Computed values

Q: What does r2SCAN give for an O atom (bonded to 2 Ga and 1 Zn; 2.60 Å from the defect) at interstitial H (charge -1; as H on metal; nearest metals Ga at 1.7 Å, Zn at 1.8 Å, Ga at 2.5 Å, In at 2.9 Å and In at 3.2 Å) in a-InGaZnO4 (cooling rate 3 K/ps) (remark: such values missed their lab check; a learned potential made the glass; usually not the lowest form at this charge)?
A: The ¹⁷O NMR quadrupolar coupling parameter C_Q is -3.16 MHz and the asymmetry parameter of the nuclear quadrupole interaction is 0.74.